crystal & symmetry & functional & result \\
\hline
CaMgPd intermetallic & #62 & DFT (r2SCAN) & mean absorption of a small sphere in water from 700 to 1350 nm 4.6 μm² per μm³; mean absorption of a small sphere in water from 400 to 700 nm 31.5 μm² per μm³ \\
rubidium sodium scandium chloride (Rb$_{2}$NaScCl$_{6}$) & #225 & r2SCAN+rVV10 & density 2.77 g/cm³; energy above competing phases -11 meV/atom; cohesive energy 3.91 eV/atom \\